Simulation summary

PtHfS₂Se₂ (P2/m); optB88-vdW; average volume per atom: 22.8 Å^3/atom